Computed values

Sc9Ga3O2 (space group P-3m1, no. 164), neutral vacant gallium site (Va_Ga) (site 2 of 2), 28-atom cell, from the pure elements; DFT (PBEsol) (remark: doubtful: the cell, or its vacuum, may be too small for this result); ΔEf: 3.25 eV
Ti2TaWCo8Ni4 (space group Fmm2, no. 42); PET-OMat-S (machine-learned potential); enthalpy of formation: -0.25 eV/atom
W4Ta7Mo5 (space group P-43m, no. 215); DFT (PBEsol) (remark: doubtful: two programs disagree under PBEsol); refractive index n (λ = 589 nm): 2.837; 589 nm extinction coefficient: 2.976; 193 nm extinction coefficient: 3.069
Ir8Rh, slab cut parallel to the (100) plane, about 8 Å thick ({110} on the underlying cubic axes); DFT (PBEsol); average DOS within approximately ±0.2 eV of the Fermi level: 1.151 states/eV per atom
SnPtS3Te (space group Cm, no. 8), bismuth substitutional on tellurium (Bi_Te) (site 1 of 2), 1 in 4; SOGGA11; average DOS within approximately ±0.4 eV of the Fermi level: 0.197 states/eV per atom
Y2RuAgC (space group P4/mmm), Pt substituting for Ag, 1 in 6; HSE06 hybrid DFT; ΔE_sub: -1.36 eV
AuAgCuIn3 (space group C2/m, no. 12); MACE-MPA-0 (machine-learned potential); enthalpy of formation: -0.03 eV/atom
MgCd2SnO4 (space group Amm2, no. 38), neutral native magnesium interstitial (Mg_i), 32-atom cell; PBEsol+D3(BJ) (remark: doubtful); net spin magnetisation per cell: 0.220 Bohr magnetons; largest on-site spin moment: 0.058 Bohr magnetons
NbW3S5Te3 (space group P3m1, no. 156), nitrogen substitutional on sulfur (N_S) (site 3 of 5), 1 in 15; r2SCAN+D3(BJ) (remark: doubtful); average DOS within approximately ±0.4 eV of the Fermi level: 0.355 states/eV per atom
NiAg2Al4(100) slab (space group I4mm, no. 107), 4.3 Å film; DFT (PBEsol); average DOS within approximately ±0.2 eV of the Fermi level: 0.477 states/eV per atom
Sc2CuAg3Al6 (space group P-6m2, no. 187); DFT (PBEsol); average DOS within approximately ±0.4 eV of the Fermi level: 0.318 states/eV per atom
V2ZnN(10-10) slab (space group P63/mmc, no. 194), 7.4 Å film; HSE06 hybrid DFT; average DOS within approximately ±0.2 eV of the Fermi level: 0.511 states/eV per atom